Computed values

According to transition-state theory on rev-vdW-DF2//r²SCAN+rVV10 (no better than guessing on published processes), the initial uptake of tricarbonyl(trimethylenemethane)ruthenium after the inhibitor acetylacetone (enol) (100 Pa; a layer with a one-molecule gap in each cell wherever it stays) on bare C54-TiSi2(001) substrate against an amorphous SiO2 substrate with 4.1 × 10¹⁴ OH/cm² (10 Pa precursor partial pressure) (remark: this method missed its lab check on sticking probabilities; first steps on ideal surfaces, not a film's selectivity; one patch of a glass that a learned potential made; the reference surface relaxed to a lower form; the slab has a lower form; this approach missed its lab check on selectivity; uptake on TiSi2(001) is rough) has a log10 of the uptake rate on TiSi2(001) over that on SiO2 (150 °C) of 8.7.